First-principles data

1. AlInZnO4(11-20) surface (#160), 4.9 Å film: DFT (PBE) average nearest-neighbor distance 1.904 Å, distance between the top and bottom atomic planes of the slab 3.545 Å, shortest interatomic distance 1.764 Å
2. WTa(010) surface (#65), 6.9 Å film: DFT (PBE) average nearest-neighbor distance 2.758 Å, distance between the top and bottom atomic planes of the slab 4.672 Å, shortest interatomic distance 2.722 Å